At the r2SCAN+rVV10 level, a film of TmIn<sub>3</sub>(100) on TiN(100) shows an ideal work of separation (W<sub>sep</sub>) of 1.44 J m-2, a closest atomic contact across the interface of 2.44 angstrom and a contact potential difference Φ(film) − Φ(substrate) of 0.768 eV.
According to r2SCAN+rVV10, CuPd(110) on NaF(001) (rock salt structure) (remark: this method failed a lab check: a work of adhesion's change between two substrates) has a separation work of 0.450 J m-2, a W<sub>adh</sub> (upper limit 2 × metal surface energy) of 0.455 J m-2 and a contact angle of 140 degrees.
According to r2SCAN+rVV10, F-43m AlAs(100) on Pm-3m BaSnO3(100), fit 3 has an ideal work of separation (W<sub>sep</sub>) of 2.24 J m-2, a closest atomic contact across the interface of 1.82 angstrom and an interfacial dipole energy of 1.68 eV.
According to r2SCAN+rVV10, a film of Ag<sub>3</sub>PS<sub>4</sub>(100) on Sc<sub>2</sub>Te<sub>3</sub>(001) has an ideal work of separation (W<sub>sep</sub>) of 0.514 J m-2, a closest atomic contact across the interface of 2.63 angstrom and an interfacial dipole energy of -0.806 eV.
At the r2SCAN+rVV10 level, a film of SrMg<sub>2</sub>Sb<sub>2</sub>(0001) on InGaN<sub>2</sub>(100) [wurtzite (11-20)] shows an ideal work of separation (W<sub>sep</sub>) of 1.81 J m-2, a closest atomic contact across the interface of 1.97 angstrom and an interfacial dipole energy of -0.863 eV.
According to r2SCAN+rVV10, a film of orthorhombic BaTiO<sub>3</sub>(100) on cubic SrZrO<sub>3</sub>(100) has an ideal work of separation (W<sub>sep</sub>) of 3.11 J m-2, a closest atomic contact across the interface of 1.89 angstrom and an interfacial dipole energy of 1.94 eV.
According to r2SCAN+rVV10, a film of SmRh(100) on Bi<sub>2</sub>MgO<sub>6</sub>(100), coincidence cell 2 (remark: this method failed a lab check: work of separation) has an ideal work of separation (W<sub>sep</sub>) of 6.16 J m-2.
According to r2SCAN+rVV10, a film of LaP(100) on SiS<sub>2</sub>(010) has an ideal work of separation (W<sub>sep</sub>) of 0.275 J m-2, a closest atomic contact across the interface of 3.28 angstrom and an interfacial dipole energy of 0.0991 eV.
At the r2SCAN+rVV10 level, P63/mcm Zr5Si3(10-10) on P63mc GaN(11-20) (remark: this method failed a lab check: work of separation) shows an ideal work of separation (W<sub>sep</sub>) of 3.05 J m-2.
At the r2SCAN+rVV10 level, a film of LuS(100) on Cu(111), coincidence cell 3 shows an ideal work of separation (W<sub>sep</sub>) of 2.09 J m-2, a closest atomic contact across the interface of 2.60 angstrom and a contact potential difference Φ(film) − Φ(substrate) of -2.58 eV.
According to r2SCAN+rVV10, P63/mmc WB2(0001) on Fd-3m Mg2GeO4(111) (remark: this method failed a lab check: work of separation) has an ideal work of separation (W<sub>sep</sub>) of 3.48 J m-2.
According to r2SCAN+rVV10, a film of SnSe(100) [Pnma] on KPrS<sub>2</sub>(10-14), coincidence cell 2 has an ideal work of separation (W<sub>sep</sub>) of 0.407 J m-2, a closest atomic contact across the interface of 2.85 angstrom and an interfacial dipole energy of 0.511 eV.
At the r2SCAN+rVV10 level, Pmn21 Cu2ZnSiS4(010) on F-43m AlSb(110) shows an ideal work of separation (W<sub>sep</sub>) of 0.643 J m-2, a closest atomic contact across the interface of 2.48 angstrom and an interfacial dipole energy of -0.189 eV.
According to r2SCAN+rVV10, a film of TiS<sub>2</sub>(0001) on NiF<sub>2</sub>(110) has an ideal work of separation (W<sub>sep</sub>) of 0.302 J m-2, a closest atomic contact across the interface of 2.94 angstrom and an interfacial dipole energy of -0.153 eV.
At the r2SCAN+rVV10 level, a film of HfRu(100) on PtS(101) (remark: this method failed a lab check: work of separation) shows an ideal work of separation (W<sub>sep</sub>) of 3.90 J m-2.
At the r2SCAN+rVV10 level, a film of PbBr<sub>2</sub>(100) on KCl(100) shows an ideal work of separation (W<sub>sep</sub>) of 0.129 J m-2, a closest atomic contact across the interface of 3.18 angstrom and an interfacial dipole energy of 0.780 eV.